Computed values

formula; space group; method; result
tetragonal MoNi2Ru; I-4m2, No. 119; r2SCAN; "G 108 GPa; modulus of elasticity 286 GPa; Poisson's ratio ν 0.33; ρ_calc 10.4 g/cm³; K 273 GPa; A_U 1.0"
orthorhombic Sr3Rh6As5; Pmmn, No. 59; r2SCAN; "mean Sr Bader volume 17.3 Å³; mean Rh Bader volume 19.0 Å³; mean As Bader volume 20.0 Å³"
Ba6As2O; P21/c; r2SCAN+rVV10; cell volume per atom 36.6 Å³/atom
monoclinic ZrSi2O6; C2/c, No. 15; GW (G₀W₀@r2SCAN); "calculated minimum direct band gap 8.43 eV; Z(VBM) 0.79; quasiparticle weight at the conduction band minimum 0.82; calculated SOC-corrected band gap 8.28 eV; calculated lowest direct energy gap with spin–orbit effects 8.42 eV"